Simulation summary

SrB2C6 (No. 191); r2SCAN; atomic volume 12.5 A^3/atom
potassium aluminum sulfate (No. 147); r2SCAN (remark: without LO-TO splitting); highest phonon wavenumber at q = 0 (without LO–TO splitting) 1302 cm-1
Ca2MgPt (No. 63); a learned potential, on a structure that the potential relaxed and DFT didn't; V_MLIP (MLIP-relaxed geometry, not DFT-relaxed) 26.52 A^3/atom; MLFF formation energy E_form of the MLFF-optimised structure without DFT re-optimisation -0.486 eV atom⁻¹; ΔE_MLIP vs. competing phases (MLIP-relaxed, not DFT-relaxed) 86 meV/atom
BaPTe3 (No. 14); HSE06; theoretical direct gap Eg^dir 1.92 eV; theoretical Eg^SOC 1.72 eV
cesium cadmium nitrite (No. 146); at 0 K, r2SCAN; max. clamped EO coefficient rij 2.88 pm/V; best-direction ratio of clamped n³r to the dielectric constant along the field 2.48 pm/V; highest clamped EO figure of merit n³r 13.9 pm/V
MgCdSn2O6 (R3); DD-r2SCANH with spin-orbit coupling; theoretical band-gap energy 4.32 eV
KIn(SO4)2 (R-3); r2SCAN; ΔEf -1.76 eV atom⁻¹
NaI2O4F3 (No. 12); r2SCAN; r2SCAN high-frequency relative permittivity 3.05
SrMg2As2 (No. 139); r2SCAN; εs 35.5
KSrAs (No. 62); r2SCAN+rVV10; net magnetic moment μ 0.00 μB per atom
tetraphosphorus pentasulfide (No. 11), gap: HSE06, wavelength: 589, thickness: 500; r2SCAN with independent particles and HSE06's gap; spread in the absorption edge across light polarizations 0.05 eV; optical absorption coefficient α at 589 nm 0.00 per μm; maximum theoretical power conversion efficiency (PCE) of a solar absorber layer 500 nm thick 2.0 %; electronic contribution to the relative permittivity at the independent-particle level 5.45; V-number 13.6
BaSrHf2O6 (Imm2); GW (G₀W₀@r2SCAN); theoretical band-gap energy 6.04 eV
InPS4 (I-4); r2SCAN with spin-orbit coupling; CBM spin splitting (r2SCAN) 0.000 meV; VBM spin splitting (r2SCAN) 0.000 meV; Rashba parameter at the conduction band minimum (r2SCAN) 0.02 eV Å; αR (VBM, r2SCAN) 0.02 eV Å; valley splitting energy at the top of the valence band with the r2SCAN meta-GGA 0.000 meV
Li2RhGe (No. 216); r2SCAN; ΔEf -0.52 eV atom⁻¹
NaLiZnBr4 (No. 33); r2SCAN+rVV10; ΔEf -1.41 eV atom⁻¹
La4PdTl12 (No. 229); r2SCAN; net magnetic moment μ 0.00 μB per atom
NaLiCl2 (No. 123); r2SCAN+rVV10; atomic volume 19.3 A^3/atom
Tl4SnS3 (I4cm); r2SCAN; ΔEf -0.40 eV atom⁻¹
Sr2ScVO6 (No. 12); PBEsol (remark: without LO-TO splitting); highest phonon wavenumber at q = 0 (without LO–TO splitting) 801 cm-1
BaCaSn2O6 (No. 26); HSE06; ΔEf -2.23 eV atom⁻¹
YBi2Se4Cl (C2/m); HSE06; theoretical band-gap energy 1.81 eV
hafnium disulfide (No. 227); r2SCAN; static dielectric constant used in the polaron calculation 34.4
Mg4ReN5 (No. 87); r2SCAN+rVV10; net magnetic moment μ 0.00 μB per atom
YPt2Al2 (No. 139); PBE; ΔEf -1.12 eV atom⁻¹